Computed values

| crystal | space group | case | lab value | theory | remark | result |
|---|---|---|---|---|---|---|
| Bi₅Ir₂O₁₂ | C2/m, monoclinic | neutral V(O) defect, Wyckoff position 8j (0.15, 0.25, 0.08), O-rich limit | - | DFT-r2SCAN | - | unrelaxed formation energy E_f 2.78 eV; change in net magnetic moment 0.5 μ_B |
| monoclinic HfO₂ | - | Mg(Hf)–Sc(Hf) | - | DFT-HSE06 | - | pair binding energy (energy cost of separating the pair) for Fermi level in the middle of the gap -0.35 eV; pair binding energy (energy cost of separating the pair) for Fermi level at the conduction band minimum -0.35 eV; pair binding energy (energy cost of separating the pair) for neutral pair from neutral constituents 0.73 eV |
| monoclinic BaBiO3 | C2/m | (111) surface, ending in O over O and O, from the bulk band edges | - | DFT-r2SCAN | - | IP 4.8 eV |
| rutile SnO2 | P42/mnm | Ga on Sn's site | - | r2SCAN with HSE06 band edges | further charges may be stable | (0/1-) thermodynamic transition level above the valence band edge 0.95 eV; (0/1-) thermodynamic transition level below the conduction band edge 1.89 eV |
| bixbyite In₂O₃ | Ia3̄, cubic | Sr(In) defect, 8a site at (0, 0, 0) | - | DD-RSH-CAM | further charges may be stable | (1+/0) thermodynamic transition level above the valence band edge 1.54 eV; (1+/0) thermodynamic transition level below the conduction band edge 2.16 eV; (0/1-) thermodynamic transition level above the valence band edge 1.71 eV; (0/1-) thermodynamic transition level below the conduction band edge 1.99 eV |
| orthorhombic ZnSb (1 0 0) | Pbca, orthorhombic | top layer Sb, then Zn | - | DFT-r2SCAN | - | isotropic part of the surface stress tensor (positive for tension) 0.7 N/m |
| 14H-SiC (101̄0) | - | top layer SiC (out of Si₅C₅), then Si₃C₃ (out of Si₅C₅) and Si₄C₄ and, on the other side, top layer Si₂C₂ (out of Si₅C₅), then Si₄C₄ (out of Si₅C₅) and Si₄C₄ | SiC (phase not stated): mean surface energy = 2.8 J/m² (ceramic) | DFT-r2SCAN | - | avg. surface energy γs 3.76 J/m^2; mean surface stress (fxx + fyy)/2 (tension positive) -0.9 N/m |
| Sc₂TeO₆ | P4₂/mnm, tetragonal | N(O) defect, 8j site at (0.31, 0.31, 0.35), most favorable growth conditions for the defect | - | r2SCAN with HSE06 band edges | - | formation energy (EF = Eg/2) 4.49 eV |
| BaIn2Se4 | Fddd | (001) surface, ending in half a plane of Ba over Se, In2Se2, Se, Ba and Se, from the bulk band edges | - | DFT-HSE06 | - | CBM depth below vacuum 2.1 eV |
| PrCu₄Al₈ | I4/mmm, tetragonal | Al–Cu exchange defect, charge: 0 | - | DFT-r2SCAN | - | E_f (close antisite pair) 0.48 eV |
| Mg3PtO2(BO3)2 | C2/m | (111) surface, ending in O over half a plane of Mg2B2, 2 O, O and MgPt, from the bulk band edges | - | DFT-HSE06 | - | CBM depth below vacuum 3.7 eV |
| Ti₄IrAg (0 0 1) | P4/mmm, tetragonal | top layer half a plane of Ag, then Ti | - | DFT-r2SCAN | - | surface energy σ 1.5 J/m^2 |
| Sc0.938Mo0.062N | Fm-3m | random alloy | - | DFT-r2SCAN | - | enthalpy of mixing -31.7 meV per atom; regular-solution coefficient of the mixing energy -1.082 eV per shared site; spin magnetisation per atom 0.00 μB per atom; crystallographic density Dx 4.59 g/cm3; relative volume deviation from Vegard's law -0.6 % |
| C₁₅H₁₀Cl₂O | P1̄, triclinic | V(C) defect, Wyckoff position 2i (0.42, 0.48, 0.32) | - | DFT-HSE06 | - | (1+/0) thermodynamic transition level above the valence band edge 0.02 eV; (1+/0) thermodynamic transition level below the conduction band edge 2.94 eV |
| antiferrodistortive SrTiO₃ | - | Al(Ti) defect | - | DFT-HSE06 | sensitive to the host's soft mode; the perfect host can distort, which the reference lacks | μ_spin(q = +1) 2 μ_B; μ_spin(q = -1) 0 μ_B |
| CaF2 | Fm-3m | La on Ca's site next to a vacancy of F | - | DFT-HSE06 | La_Ca–v_F(+2) is lower with its parts further apart | μ_spin(q = +2) 0 μ_B |
| SrMg2S3 | P-3m1 | N on S's site, site 2d at 1/3 2/3 0.8, in the growth that favours it most | - | r2SCAN with HSE06 band edges | - | formation energy (EF = Eg/2) 1.77 eV |
| Ag3TaS4 | P-43m | interstitial S, in the growth that favours it most | - | r2SCAN+rVV10 with HSE06 band edges | - | formation energy (EF = Eg/2) 1.42 eV |
| NaCl-type NdN (3 1 1) | - | top layer half a plane of Nd, then N, from the bulk band edges | - | DFT-r2SCAN | 4f levels left out | IP 2.4 eV |
| Ba₃SrNb₂O₉ (101̄4) | P6₃/m, hexagonal | top layer 2 O, then O, from the bulk band edges | - | DFT-r2SCAN | - | CBM depth below vacuum 1.5 eV |
| BaZnGaF₇ | P2₁/c, monoclinic | V(F) defect, 4e site, x = 0.02, y = 0.52, z = 0.73, in the growth limit that most favours the defect | - | r2SCAN with HSE06 band edges | further charges may be stable | formation energy (EF = Eg/2) -0.11 eV |
| BaAl(BO₃)F₂ | P6̄2c, hexagonal | K(Ba) defect | - | r2SCAN with HSE06 band edges | further charges may be stable | number of unpaired electrons in the 0 charge state 1; number of unpaired electrons in the -1 charge state 0.00 |
| AlV₄S₈ (1 1 1) | F4̄3m, cubic | top layer V, then 3 S and, on the other side, top layer Al, then S | - | DFT-r2SCAN | - | avg. surface energy γs 0.72 J/m^2; mean surface stress (fxx + fyy)/2 (tension positive) -0.6 N/m |
| C₆H₄CsNO₃ | P2₁/c, monoclinic | V(C) defect, 4e site (0.49, 0.0, 0.66) | - | r2SCAN+rVV10 with HSE06 band edges | - | (1+/0) thermodynamic transition level above the valence band edge 0.96 eV; (1+/0) thermodynamic transition level below the conduction band edge 2.81 eV |